First-principles data

- LiBa₄Pa₃S₁₂ (lithium barium protactinium sulfide) (Im3̄m, #229): r2SCAN+rVV10 calculated band gap including spin-orbit coupling 1.66 eV
- Sc₄AuGaC₂ (scandium gold gallium carbide) (P6̄m2, #187): DFT-r2SCAN plasma frequency 3.01 eV, Fermi velocity v_F (rms) 3.24 ×10⁵ m/s, product of resistivity and mean free path 22.9 ×10⁻¹⁶ Ω m², ħω_p,min 0.99 eV, maximum plasma energy ħω_p 3.62 eV, ρλ along the most favorable axis 16.7 ×10⁻¹⁶ Ω m²
- Nb-Ga compound Nb₂Ga (I4/mcm, #140): DFT-r2SCAN Im ε_inter at ħω = 0.5 eV 49, Im ε_inter at ħω = 0.75 eV 45, Im ε_inter at ħω = 1 eV 34, Im ε_inter at ħω = 1.25 eV 34, Im ε_inter at ħω = 1.5 eV 31, Im ε_inter at ħω = 2 eV 24
- Rb₂PdICl₃ (Amm2, #38): DFT-HSE06 calculated minimum direct energy gap 2.17 eV, calculated band gap including spin-orbit coupling 2.06 eV, calculated smallest same-k valence-to-conduction gap with SOC 2.10 eV